Computed values

DFT-r2SCAN gives a germanium dopant on a gallium site in PbGaBO₄ [Pnma, no. 62] (1 out of 4) a unit-cell edge length a of 6.866 Å, a unit-cell parameter b of 5.896 Å, a length of lattice vector c of 8.210 Å, a ⟨d_NN⟩ (dopant site, 6-fold coordination) of 1.917 Å and a relative variation of the volume per atom of -3.535 %.

r2SCAN+rVV10 gives ordered Sn₀.₅Ge₀.₅Se [P2₁/c, no. 14] a density ρ of 5.688 g/cm^3, a mean nearest-neighbor separation of 2.611 Å, a unit-cell edge length a of 7.921 Å, a unit-cell parameter b of 4.573 Å, a length of lattice vector c of 11.26 Å and a conventional unit-cell parameter β of 90.99 deg.